DFT results

Within r²SCAN, a germanium substitutional on gallium (GeGa) in tetragonal Ta-Ru-Rh-Ga compound TaRuRhGa [I-4m2, no. 119] (site fraction 1/8) is found to have a lattice constant a of 4.129 Å, a lattice constant c of 6.888 Å, a mean distance from the doped site to its 12 nearest neighbours of 2.765 Å and a change in volume per atom of 0.036 %.

A (110) film of Pt8Pd (about 12 Å thick ({100} on the underlying cubic axes), with Ir for the outermost Pt) was studied in HSE, where its work function equals 6.04 eV.

Within mBEEF, a neutral B interstitial in Pd2CuIn [P4/mmm] (32-atom cell, from the pure elements) (remark: doubtful: it includes the strain energy of another functional's geometry) is found to have a formation energy of 0.48 eV.

A neutral hydrogen interstitial defect (H_i) in orthorhombic Zr-V-Ru-Ni compound Zr4V4RuNi3 [Amm2, no. 38] (periodic cell with 36 atoms) was studied in GGA-PBEsol, where its density of states within about 0.4 eV of the Fermi level equals 1.053 states/eV per atom.

The (1 0 0) face of orthorhombic Ge2Si [Cmc2_1, no. 36] (11.8-Å-thick slab passivated with hydrogen) was studied in MACE-MPA-0 (machine-learned potential), where its surface energy relative to the bulk and H2 molecules equals 0.181 J/m².

The (1 1 0) face of tetragonal Mg-V-Rh compound Mg3VRh4 [P4/mmm, no. 123] (film thickness 6.5 Å) was studied in r²SCAN, where its density of states within about 0.2 eV of the Fermi level equals 0.680 states/eV per atom, its spin polarisation near the Fermi level equals 8.32 % and its largest spin moment on one atom equals 1.489 μB.

The (11-20) face of hexagonal Zr4AlC2Sb [P-6m2, no. 187] (film thickness 6.7 Å) was studied in r²SCAN, where its density of states within about 0.2 eV of the Fermi level equals 0.605 states/eV per atom.

Within HSE, monoclinic Ag8SbAs2 [C2/m, no. 12] (remark: doubtful: it includes the strain energy of another functional's geometry) is found to have a formation energy of 0.07 eV per atom.

Within SevenNet-l3i5 (machine-learned potential), a neutral bromine monovacancy (VBr) in monoclinic Na2HOBr [P2_1/m, no. 11] (vs. pure elements, 30 atoms/cell) is found to have a formation energy of 2.69 eV.

Within r²SCAN-L, monoclinic yttrium scandium carbide (Y2ScC) [C2/c, no. 15] (remark: doubtful: it includes the strain energy of another functional's geometry) is found to have an energy of mixing from Y3C and Sc3C in the Immm structure of 32.68 meV/atom.

triclinic titanium zinc antimonide (Ti8ZnSb2) [P-1, no. 2] was studied in HSE, where its density of states within about 0.4 eV of the Fermi level equals 0.716 states/eV per atom.

The (101) surface of Rb2PoCl6 [I4/m] (17.9 Å film) was studied in BEEF-vdW, where its computed band gap equals 3.55 eV.

Within GGA-PBEsol, the (001) surface of NbPt8 [I4/mmm] (5.9 Å film) is found to have a work function of 5.36 eV.

The (1 0 0) face of monoclinic Eu-In compound EuIn4 [C2/m, no. 12] (film thickness 11.1 Å) was studied in GGA-PBEsol (remark: doubtful), where its density of states within about 0.2 eV of the Fermi level equals 0.667 states/eV per atom.

The (11-20) face of rhombohedral lithium ruthenium oxide (LiRuO3) [R-3c, no. 167] (film thickness 7.6 Å) was studied in HSE, where its work function equals 5.72 eV.

Within HSE, tetragonal barium palladium germanide (BaPd4Ge4) [I4/m, no. 87] is found to have a computed band gap of 0.00 eV.